Formula  Symmetry  System  Functional  Remark  Result
AgAl₃  -  (112̄0) surface slab, ≈10 Å thick, Ag → Mg substitution at the outermost Ag sites  PBEsol  -  average distance from each atom to its closest neighbor 2.745 Å; out-of-plane distance between the outermost atoms 8.940 Å; distance from a substituent to the closest unsubstituted atom of the slab 2.805 Å
Hf₃S₃Sb₂  P6̄2m, no. 189  (101̄0) face, film thickness 6.2 Å  PBEsol  -  average distance from each atom to its closest neighbor 2.472 Å; separation of the film's two opposite outermost atomic planes 4.447 Å; minimum distance between any two atoms 2.262 Å
β-ClCs  -  (001) face, film thickness 13.8 Å  PBEsol  -  average distance from each atom to its closest neighbor 3.409 Å; separation of the film's two opposite outermost atomic planes 10.31 Å; minimum distance between any two atoms 3.405 Å
BiSb₃Sn₂Te₈  Pm, no. 6  two-dimensional structure, 2L  rev-vdW-DF2  -  average distance from each atom to its closest neighbor 3.071 Å; out-of-plane distance between the outermost atoms 25.10 Å; mean layer spacing 13.91 Å
AlInO₃  R3c, no. 161  (112̄0) face, film thickness 10.4 Å  PBE  -  average distance from each atom to its closest neighbor 1.922 Å; separation of the film's two opposite outermost atomic planes 9.665 Å; minimum distance between any two atoms 1.807 Å
ordered In₀.₈Ga₀.₂As₀.₄Sb₀.₆  R3m, no. 160  (112̄0) face, film thickness 6.7 Å  PBEsol  -  average distance from each atom to its closest neighbor 2.677 Å; separation of the film's two opposite outermost atomic planes 5.232 Å; minimum distance between any two atoms 2.616 Å
ordered Cs₀.₅Na₀.₅Cl  R3̄m, no. 166  (112̄0) face, film thickness 11.1 Å  PBE  -  average distance from each atom to its closest neighbor 2.934 Å; separation of the film's two opposite outermost atomic planes 9.748 Å; minimum distance between any two atoms 2.705 Å
InO₄ScZn  R3m, no. 160  (112̄0) face, film thickness 6.9 Å  PBE  -  average distance from each atom to its closest neighbor 1.993 Å; separation of the film's two opposite outermost atomic planes 5.295 Å; minimum distance between any two atoms 1.896 Å
O₈Te₃Zn₂  C2/c, no. 15  (001) face, film thickness 5.8 Å  PBEsol  -  average distance from each atom to its closest neighbor 1.884 Å; separation of the film's two opposite outermost atomic planes 4.985 Å; minimum distance between any two atoms 1.855 Å
theta-Al₂O₃  C2/m, no. 12  (001) face, film thickness 10.9 Å  PBEsol  -  average distance from each atom to its closest neighbor 1.768 Å; separation of the film's two opposite outermost atomic planes 9.914 Å; minimum distance between any two atoms 1.710 Å
Cu2TlTe2  I4/mmm  (101) surface, 7.8 Å film  PBE  -  average distance from each atom to its closest neighbor 2.680 Å; separation of the film's two opposite outermost atomic planes 7.121 Å; minimum distance between any two atoms 2.519 Å
Mo2TeS3  -  sheet  PBEsol  -  average distance from each atom to its closest neighbor 2.441 Å; out-of-plane distance between the outermost atoms 3.890 Å; lattice parameter a 6.416 Å; length of lattice vector b 11.12 Å; average distance between Te and its 3 nearest neighbours 2.700 Å
AsGa  -  (101̄0) surface slab, ≈10 Å thick, As → N substitution at the outermost As sites  PBEsol  -  average distance from each atom to its closest neighbor 2.197 Å; out-of-plane distance between the outermost atoms 6.578 Å; distance from a substituent to the closest unsubstituted atom of the slab 1.842 Å
PdPtTe₂  P2₁/m, no. 11  (010) face, film thickness 8.0 Å  PBEsol  -  average distance from each atom to its closest neighbor 2.584 Å; separation of the film's two opposite outermost atomic planes 5.707 Å; minimum distance between any two atoms 2.552 Å
Au₂Pd  -  (001) surface slab, ≈12 Å thick, Au → Cu substitution at the outermost Au sites  PBE  -  average distance from each atom to its closest neighbor 2.659 Å; out-of-plane distance between the outermost atoms 8.981 Å; distance from a substituent to the closest unsubstituted atom of the slab 2.564 Å
BInNSb  P3m1, no. 156  (112̄0) face, film thickness 5.4 Å  PBEsol  -  average distance from each atom to its closest neighbor 1.812 Å; separation of the film's two opposite outermost atomic planes 4.174 Å; minimum distance between any two atoms 1.368 Å
ordered CrSe₀.₅Te₀.₅  P4mm, no. 99  two-dimensional structure, 1-layer  rev-vdW-DF2  -  average distance from each atom to its closest neighbor 2.473 Å; out-of-plane distance between the outermost atoms 3.566 Å; lattice parameter a 3.541 Å
HgPbSeTe  P6₃mc, no. 186  two-dimensional structure, 2L  PBE+D3(BJ)  -  average distance from each atom to its closest neighbor 2.812 Å; out-of-plane distance between the outermost atoms 13.81 Å; mean layer spacing 8.439 Å
ordered Hf₀.₅Ti₀.₅GeSi  F222, no. 22  (110) face, film thickness 4.3 Å  PBEsol  -  average distance from each atom to its closest neighbor 2.444 Å; separation of the film's two opposite outermost atomic planes 2.871 Å; minimum distance between any two atoms 2.398 Å
Ti2NbN3  I4/mmm  (001) surface, 12.9 Å film  PBE  -  average distance from each atom to its closest neighbor 2.089 Å; separation of the film's two opposite outermost atomic planes 10.92 Å; minimum distance between any two atoms 2.008 Å
ordered Cd₀.₅Hg₀.₅S  P3m1, no. 156  (112̄0) face, film thickness 8.3 Å  PBEsol  -  average distance from each atom to its closest neighbor 2.476 Å; separation of the film's two opposite outermost atomic planes 6.574 Å; minimum distance between any two atoms 2.438 Å
Cd₂ClP  R3m, no. 160  (112̄0) face, film thickness 8.6 Å  PBEsol  -  average distance from each atom to its closest neighbor 2.486 Å; separation of the film's two opposite outermost atomic planes 7.388 Å; minimum distance between any two atoms 2.409 Å
S₄SnZr  P2/m, no. 10  two-dimensional structure, 2L  PBE+D3(BJ)  -  average distance from each atom to its closest neighbor 2.554 Å; out-of-plane distance between the outermost atoms 8.747 Å; mean layer spacing 5.793 Å
NbS₂Se₂W  Cm, no. 8  two-dimensional structure, 2L  PBE+D3(BJ)  -  average distance from each atom to its closest neighbor 2.463 Å; out-of-plane distance between the outermost atoms 9.334 Å; mean layer spacing 6.059 Å
C₄HfNbTa₂  C2/m, no. 12  (010) face, film thickness 6.3 Å  r²SCAN  -  average distance from each atom to its closest neighbor 2.111 Å; separation of the film's two opposite outermost atomic planes 4.734 Å; minimum distance between any two atoms 2.040 Å
Hf2ZrCN  R3m  (11-20) surface, 9.7 Å film  r²SCAN  -  average distance from each atom to its closest neighbor 2.152 Å; separation of the film's two opposite outermost atomic planes 8.097 Å; minimum distance between any two atoms 2.013 Å
CMo  -  (112̄0) surface slab, ≈7 Å thick, C → Si substitution at the outermost C sites  PBE  -  average distance from each atom to its closest neighbor 2.251 Å; out-of-plane distance between the outermost atoms 7.024 Å; distance from a substituent to the closest unsubstituted atom of the slab 2.598 Å
AsClGe₃S₂Sn  Pm, no. 6  two-dimensional structure, 1-layer  rev-vdW-DF2  -  average distance from each atom to its closest neighbor 2.481 Å; out-of-plane distance between the outermost atoms 8.054 Å; lattice parameter a 3.907 Å; length of lattice vector b 4.576 Å
fcc Al  -  (001) face, film thickness 14.1 Å  PBEsol  -  average distance from each atom to its closest neighbor 2.829 Å; separation of the film's two opposite outermost atomic planes 12.03 Å; minimum distance between any two atoms 2.818 Å
MnNb  R3̄m, no. 166  (101̄0) face, film thickness 5.2 Å  PBE  doubtful  average distance from each atom to its closest neighbor 2.388 Å; separation of the film's two opposite outermost atomic planes 4.073 Å; minimum distance between any two atoms 2.252 Å
B₂FeNi  Amm2, no. 38  (110) face, film thickness 6.2 Å  PBEsol  -  average distance from each atom to its closest neighbor 1.908 Å; separation of the film's two opposite outermost atomic planes 5.005 Å; minimum distance between any two atoms 1.768 Å
FeMn  P4/mmm, no. 123  (101) face, film thickness 11.9 Å  PBEsol  doubtful  average distance from each atom to its closest neighbor 2.325 Å; separation of the film's two opposite outermost atomic planes 9.780 Å; minimum distance between any two atoms 2.301 Å